Calculated properties

Task: estimate the r²SCAN result for Li5GaS4 (space group P21/m).
Answer: vibrational free energy (50 K) 47 meV/atom, vibrational free energy (100 K) 45 meV/atom, vibrational free energy (200 K) 33 meV/atom, vibrational free energy (298 K) 12 meV/atom, vibrational free energy (600 K) -93 meV/atom and vibrational free energy (1000 K) -289 meV/atom

Task: estimate the r²SCAN result for hexagonal elpasolite Cs<sub>2</sub>NaGaF<sub>6</sub>.
Answer: vibrational free energy (50 K) 40 meV/atom, vibrational free energy (100 K) 37 meV/atom, vibrational free energy (200 K) 19 meV/atom, vibrational free energy (298 K) -8 meV/atom, vibrational free energy (600 K) -132 meV/atom and vibrational free energy (1000 K) -355 meV/atom